{"formula": "tetragonal AgIn", "sg": "#123", "case": "+3% biaxial strain parallel to (110)", "xc": "r2SCAN", "lattice strain Δd/d_0 of the (110) planes [%]": -3.458}
{"formula": "Cu2ZnSnS4", "sg": "I-42m", "case": "+2.25% biaxial strain in the (110) plane", "xc": "PBEsol", "lattice strain Δd/d_0 of the (110) planes [%]": -1.737}
{"formula": "tetragonal Cu2ZnO4", "sg": "#141", "case": "-1% biaxial strain parallel to (110)", "xc": "PBE", "lattice strain Δd/d_0 of the (110) planes [%]": 1.041}
{"formula": "tetragonal LiMg14SbO16", "sg": "#123", "case": "-0.75% biaxial strain parallel to (110)", "xc": "PBEsol", "lattice strain Δd/d_0 of the (110) planes [%]": 0.396}
{"formula": "tetragonal Na2MnGeS4", "sg": "#121", "case": "-2.4% biaxial strain parallel to (110)", "xc": "PBEsol", "lattice strain Δd/d_0 of the (110) planes [%]": 1.901}
{"formula": "tetragonal Sn5SSeTe3", "sg": "#107", "case": "+2% biaxial strain parallel to (110)", "xc": "PBE", "lattice strain Δd/d_0 of the (110) planes [%]": -0.248}
{"formula": "tetragonal TiTaRu2", "sg": "#123", "case": "+1% biaxial strain parallel to (110)", "xc": "PBEsol", "lattice strain Δd/d_0 of the (110) planes [%]": -1.048}
{"formula": "Ba2LaAg3O6", "sg": "P4/mmm", "case": "+3% biaxial strain in the (110) plane", "xc": "PBEsol", "lattice strain Δd/d_0 of the (110) planes [%]": -2.402}
{"formula": "CuAu-ordered GaAlN2", "case": "-1.5% biaxial strain parallel to (110)", "xc": "PBE", "lattice strain Δd/d_0 of the (110) planes [%]": 1.511}
{"formula": "tetragonal MnFe3", "sg": "#123", "case": "+2% biaxial strain parallel to (110)", "xc": "PBE", "lattice strain Δd/d_0 of the (110) planes [%]": -2.307}
{"formula": "RuNiSi4", "sg": "P4/mmm", "case": "+3% biaxial strain in the (110) plane", "xc": "PBE", "lattice strain Δd/d_0 of the (110) planes [%]": -3.761}
{"formula": "D8m pentamolybdenum trisilicide", "case": "+4.5% biaxial strain parallel to (110)", "xc": "PBEsol", "lattice strain Δd/d_0 of the (110) planes [%]": -3.002}
{"formula": "FeAl", "sg": "Pm-3m", "case": "+2% biaxial strain in the (110) plane", "xc": "PBEsol", "remark": "doubtful", "lattice strain Δd/d_0 of the (110) planes [%]": -1.077}
{"formula": "tetragonal HfZr2TiO8", "sg": "#121", "case": "-3% biaxial strain parallel to (110)", "xc": "PBEsol", "lattice strain Δd/d_0 of the (110) planes [%]": 3.683}
{"formula": "tetragonal LaIrSi3", "sg": "#107", "case": "-2.25% biaxial strain parallel to (110)", "xc": "r2SCAN", "lattice strain Δd/d_0 of the (110) planes [%]": 1.972}
{"formula": "tetragonal MnCo7", "sg": "#123", "case": "-1% biaxial strain parallel to (110)", "xc": "PBE", "lattice strain Δd/d_0 of the (110) planes [%]": 0.691}